DFT results

B1WC run on ferroelectric orthorhombic HfO2, -2.25% uniaxial strain along [001] finished: calculated minimum direct band gap = 6.100 eV; vs experiment: unstrained HfO2 (phase not stated): smallest direct gap = 5.9 eV
B3LYP run on ordered Al0.25In0.5Ga0.25P0.75Sb0.25 in Pm, +1.6% biaxial strain in the (001) plane finished: calculated minimum direct band gap = 1.451 eV
DFT-HSE06 run on wurtzite CdS in P63mc finished: calculated minimum direct band gap = 2.195 eV; vs experiment: band gap = 2.42 eV (hexagonal)
DFT-HSE06 run on HfS2 in P42/nmc finished: calculated minimum direct band gap = 1.569 eV, direction-averaged hole mass mh (harmonic mean) = 0.418 mₑ
WC run on MgLa2SnO6 in R-3, on the lattice of MgLa2VO6 finished: calculated minimum direct band gap = 4.702 eV
TASK run on Ag2SiSe3 in Cc, on the lattice of Ag2SiS3 finished: calculated minimum direct band gap = 2.484 eV
DFT-PBEsol run on A-type Y2O3 in P-3m1, -3% uniaxial strain along [11-20] finished: calculated minimum direct band gap = 4.533 eV; vs experiment: unstrained Y2O3 (Ia-3): band gap = 5.6 eV (approximate value)
BEEF-vdW run on C6H2B2Cl2Se4 in P-1, -3% biaxial strain in the (001) plane finished: calculated minimum direct band gap = 2.876 eV